DFT results

MgScHf, film with its surfaces parallel to the (100) planes, about 8 Å thick by rev-vdW-DF2 -> WF 3.48 eV
Zr4TiIn3 (100) (I4/mmm, #139), 4.3 Å film by HSE -> WF 3.80 eV
MnSi2 (001) (I4/mmm, #139), 3.7 Å film by r²SCAN -> WF 4.76 eV
In8Al, film with its surfaces parallel to the (100) planes, about 10 Å thick, with Cd for the outermost In by HSE (remark: doubtful) -> WF 3.85 eV
Hf2In4Ga (100) (P4/mbm, #127), 15.0 Å film by OFR2 -> WF 3.85 eV
GdPt2In, film with its surfaces parallel to the (10-10) planes, about 8 Å thick, with La for the outermost Gd by HSE -> WF 3.47 eV
HfPt2Au, film with its surfaces parallel to the (110) planes, about 12 Å thick, with Pd for the outermost Au by r²SCAN -> WF 4.53 eV
ZrTiNbN3 (C2/c), (010) surface, 9.3 Å film by HSE -> WF 2.75 eV
Sc3C (11-20) (R-3m, #166), 8.2 Å film by HISS -> WF 3.06 eV
Y3GeTe2 (10-10) (P-3m1, #164), 11.0 Å film by GGA-PBEsol -> WF 3.40 eV
Sr2MgZnBi4 (100) (I-4m2, #119), 11.4 Å film by HSE -> WF 3.89 eV
RuAgCu2 (11-20) (P3m1, #156), 8.0 Å film by BEEF-vdW (remark: doubtful) -> WF 4.49 eV
Ru5Pt (11-20) (P-6m2, #187), 8.1 Å film by r²SCAN+SOC -> WF 4.60 eV
AgTeSe4 (P2/c), (010) surface, 7.9 Å film by GGA-PBEsol -> WF 5.58 eV
Zr2NiCu (P21/m), (001) surface, 17.8 Å film by DFT-LDA -> WF 3.37 eV
Fe2Co3Ni2 (100) (C2/m, #12), 11.5 Å film by TM -> WF 4.19 eV